{"compound": "Ba2Y2O5", "space_group": "C2/m", "system": "Ba-on-Y antisite", "method": "r2SCAN with HSE06 band edges", "remark": "further charges may be stable", "transition level above valence band (0/-1) [eV]": 1.31, "transition level below conduction band (0/-1) [eV]": 3.04}
{"compound": "BaAu2(SO4)4", "space_group": "C2/m", "system": "temperature: 600 K", "method": "r2SCAN", "lattice thermal conductivity [W/(m K)]": 1.1, "isotopically pure lattice thermal conductivity [W/(m K)]": 1.1, "lattice thermal conductivity in 100 nm grains [W/(m K)]": 1.0, "lattice thermal diffusivity [mm²/s]": 0.51, "heat capacity weighted anharmonic linewidth percent of frequency": 3.7}
{"compound": "NiIr4", "space_group": "R-3m", "method": "r2SCAN", "field gradient Vzz (Ni) [×10²¹ V/m²]": 0.50, "quadrupole coupling size (Ni) [MHz]": 1.97, "highest NQR line (Ni) [MHz]": 0.985}
{"compound": "V7Ru", "space_group": "Im-3m", "method": "r2SCAN", "bulk over shear modulus": 5.09, "transverse sound speed [km/s]": 2.40, "mean sound speed [km/s]": 2.72, "Debye temperature [K]": 343}
{"compound": "K2NaNp2O7", "space_group": "Cmc21", "method": "r2SCAN", "formation energy [eV per atom]": -2.8}
{"compound": "La3Fe4Ga4", "space_group": "I-43m", "method": "r2SCAN+SOC", "magnetic anisotropy constant [MJ/m³]": 0.16, "magnetic anisotropy energy [meV per magnetic atom]": 0.057}
{"compound": "SrNb2O4", "space_group": "Pbcm", "method": "HSE06+SOC", "undoped Seebeck coefficient with scattering by density of states (900 K) [μV/K]": 872}
{"compound": "Sr7Mn4O15", "space_group": "P21/c", "method": "r2SCAN", "Neel temperature [K]": 53, "mean field temperature [K]": 161, "Curie Weiss temperature [K]": -157, "magnon bandwidth [meV]": 31, "fastest magnon speed [km/s]": 6.9}